DFT results

Compound; Case; Method; Remark; ¹⁷O isotropic hyperfine coupling constant [MHz]; ¹⁷O HFC tensor principal value of least magnitude [MHz]; Intermediate-magnitude principal value of the ¹⁷O hyperfine tensor [MHz]; Largest-magnitude principal component of the oxygen-17 hyperfine interaction [MHz]
amorphous InGaZnO4 of low density (4.75 g/cm³); "O atom (neighbours Ga at 1.84 Å (which has 4 O), Ga at 1.88 Å (3 O), In at 2.16 Å (5 O); 2.53 Å from the defect) at an O vacancy holding one H (charge 0; as H on metal; the missing O was bonded to 2 In and 1 Ga; nearest metals Ga at 1.8 Å, In at 2.2 Å, In at 2.4 Å, Ga at 3.3 Å and Zn at 3.3 Å)"; HSE06 on r²SCAN geometries; "not checked against measurements; a learned potential made the glass; it may ionize in a larger cell; this form is never the stable one in HSE06"; -199; -188; -190; -220